First-principles data

Au5Zn2Ga2, film, in (001) orientation,, approximately 10 Å thick, indexed in the ordered unit cell, with Pt on the outermost Au sites by PBEsol -> E_vac − E_F 4.38 eV
CrMo3C2N2 [#156], (11-20) surface, film thickness 5.6 Å by PBEsol -> E_vac − E_F 4.21 eV
NiAuSnSb [#156], (11-20) surface, film thickness 4.1 Å by HISS+SOC (remark: doubtful) -> E_vac − E_F 4.55 eV
Yb3Co [#62], (100) surface, film thickness 10.7 Å by HSE06 -> E_vac − E_F 2.68 eV